At the r²SCAN level, a neutral Ta vacancy in Sr2LaTa3O11 [Immm] (site 4i at 0 0 0.14, Ta-rich) shows an E_f (unrelaxed) of 20.06 eV and a change in total magnetization of 1 Bohr magnetons.
At the r2SCAN with HSE06 band edges level, Pd on Ta's site in Ta2Pd3Se8 [Pbam] (in the growth that favours it most) shows a formation energy ΔEf with the Fermi level at the center of the bandgap of 1.77 eV.
At the r2SCAN+rVV10 level, BaSr2Ni [Cmcm] shows a NN Ba–Ni separation of 2.97 Å and a NN Sr–Ni separation of 3.18 Å.
At the r2SCAN+rVV10 level, a (100)-oriented surface of tetragonal Cs3CdCl5 [I4/mcm, tetragonal] (top layer CsCl2, then CsCdCl) shows an E_surf of 0.24 J m-2.
According to HSE06, a complex of lithium on the zinc site and nitrogen on the oxygen site in wurtzite zinc oxide [P6_3mc, hexagonal] has a metastable donor level (+/0) above Ev of 1.27 eV, a metastable donor ionization energy (+/0) of 1.27 eV, a metastable acceptor ionization energy (0/-) of 0.93 eV and a metastable acceptor level (0/-) below Ec of 1.60 eV.
According to r2SCAN with HSE06 band edges, a hydrogen vacancy defect in cubic lithium hexahydridoplatinate(IV) [Fm-3m, cubic] has a donor level (+/0) above Ev of 2.48 eV, a donor ionization energy (+/0) of 1.42 eV, an acceptor ionization energy (0/-) of 3.06 eV and an acceptor level (0/-) below Ec of 0.84 eV.
At the r2SCAN+rVV10 with HSE06 band edges level, a tellurium-on-cadmium antisite in monoclinic CdZn2Te3 [Cc, monoclinic] shows a zero-phonon energy for hole capture at a centre of charge -1 of 1.35 eV, a relaxation energy for hole capture in charge state -1 of 0.65 eV, a mean energy of the phonons coupled to hole capture by a centre of charge -1 of 9 meV, a HR factor S, lower limit (h⁺ capture, charge state -1) of 70.8, a classical NMP hole-capture barrier (initial charge state -1) of 0.18 eV and an emission peak energy for radiative hole capture in charge state -1 of 0.69 eV.
At the r²SCAN level, a (001)-oriented surface of orthorhombic La3NiSi3 [Imm2, orthorhombic] (top layer La, then Si and Ni and, on the other side, top layer La, then Si and Si) shows an avg. surface energy γs of 0.60 J m-2 and a mean tensile surface stress averaged over in-plane directions of 1.3 N/m.
At the r²SCAN level, a (21-34)-oriented surface of rhombohedral YScN2 [R-3m, rhombohedral] (top layer YScN2, then YScN2) shows a displacement of surface nitrogen atoms away from the middle of the slab of -0.14 Å, a displacement of surface yttrium atoms away from the middle of the slab of 0.03 Å and a displacement of surface scandium atoms away from the middle of the slab of -0.25 Å.
At the HSE06 level, the (11-20) surface of TlMnAs3S6 [P31c] (ending in S over As (out of AsS) and S, from the bulk band edges) shows an ionisation energy of 6.70 eV.
According to r2SCAN+rVV10, TiTe2 [R-3m] has a geometric thickness of one layer (without vdW radii) of 3.42 Å, a monolayer strain on release from the crystal of 0.0 %, a centre-to-centre layer separation in the crystal of 6.90 Å and a shortest interlayer contact of 4.10 Å.
According to r2SCAN with HSE06 band edges, sulfur on the arsenic site in monoclinic Hf2RhIrAs2 [Pm, monoclinic] (1b position, fractional coordinates 0.12, 0.5, 0.88, optimal growth conditions for forming the defect) has an E_f(q = +1, EF = E_VBM) of 1.38 eV and an E_f(q = 0, EF = E_VBM) of 1.94 eV.
At the r2SCAN+rVV10 with HSE06 band edges level, Tl on Pb's site in PbIBr [Pnma] shows a number of unpaired electrons in the +1 charge state of 0.00, a number of unpaired electrons in the 0 charge state of 1 and a number of unpaired electrons in the -1 charge state of 0.00.
At the r²SCAN level, a (100)-oriented surface of α-strontium cyanamide (top layer N, then Sr, from the bulk band edges) shows an ionisation energy of 4.79 eV.
According to r2SCAN+rVV10, a (100)-oriented surface of orthorhombic KSrPS4 [Pnma, orthorhombic] (top layer K, then S) has an E_surf of 0.24 J m-2.
At the HSE06 level, a complex of carbon on the gallium site and fluorine on the nitrogen site in wurtzite gallium nitride [P6_3mc, hexagonal] shows a total spin moment for q = +3 of 0 Bohr magnetons, a total spin moment for q = +2 of 1 Bohr magnetons and a total spin moment for q = 0 of 1 Bohr magnetons.